tetragonal BaCa3Sr2Fe2O12 in P-4 by r²SCAN (remark: doubtful: the cell and its end members may not have kept one structure) -> alloy formation enthalpy from the I4/m parent compounds Ba2SrFeO6 and Ca2SrFeO6 21.53 meV per atom